Simulation summary

DFT-PBEsol gives anatase TiO2 with 4 Zn for Ti and 8 Sb for Ti in 12 formula units (lowest arrangement found, stress-free, space group Cm, the ideal anatase cell's axes a ≤ b) (remark: the same calculation in r2SCAN+rVV10 missed its lab check; the gap is narrow, which makes responses unsure) a Δε_soft/ε_ion along a of 0.30, a fraction of the b-axis ionic permittivity due to the soft mode of 0.15 and a Δε_soft/ε_ion along c of 0.20.

r2SCAN+rVV10 gives the perovskite phase of BiAlO3 (equilibrium R3c lattice, pseudocubic axes a, b, c from shortest to longest) (remark: this method missed its lab check; the cell is polar, so this may be a frozen ferroelectric's response) a Δε_soft/ε_ion along a of 0.22 and a fraction of the b-axis ionic permittivity due to the soft mode of 0.22.